First-principles data

When Br-doped 2H-MoSe$_2$ (P63/mmc) with 1.56% of Se sites substituted (5.0×10²⁰ cm⁻³) (bulk layered crystal, periodic array of neutral dopants, at the undoped r2SCAN+rVV10 lattice, site symmetry 3m) is calculated with r²SCAN+rVV10 (remark: not checked against measurements), the interatomic distance from Br averaged over its first nearest neighbors (1NN) is 2.619 Å, the Br displacement from the substitutional site is 0.10 Å and the mean bond distance between the atom to be replaced and its first neighbours in the perfect host crystal is 2.530 Å. When Br-substituted 2H-WS$_2$ (P63/mmc, 6.25% of the S sublattice, 2.3×10²¹ dopants/cm³) (bulk layered crystal, periodic array of neutral dopants, at the undoped r2SCAN+rVV10 lattice, site symmetry 3m) is calculated with r²SCAN+rVV10 (remark: not checked against measurements), the interatomic distance from Br averaged over its first nearest neighbors (1NN) is 2.653 Å, the Br displacement from the substitutional site is 0.28 Å and the mean bond distance between the atom to be replaced and its first neighbours in the perfect host crystal is 2.409 Å.